* H-terminated Si(111) (one H per surface Si atom), gain peak (mostly the antisymmetric C-H stretch of CH3 bonded to C) in the infrared difference spectrum (after less before, reacting groups only, field normal to the surface, 20 cm-1 line width) of the step Si-H* + Hf(NEtMe)4 → Si-Hf(NEtMe)3* + HNEtMe, 1.2 nm² cell: r2SCAN+rVV10 (remark: the product may have lower forms) harmonic wavenumber 3087 cm-1
* α-cristobalite SiO2(101) with 4.9 single silanols per nm², band of the symmetric C-H stretch of CH2 bonded to two C (one mode per cell) at the reacting site after the step O-H* + Si(nPr)(OMe)3 → O-Si(nPr)(OMe)2* + MeOH, 1.6 nm² cell: rev-vdW-DF2 (remark: such values missed their lab check in r2SCAN+rVV10; the product may have lower forms) harmonic wavenumber 2936 cm-1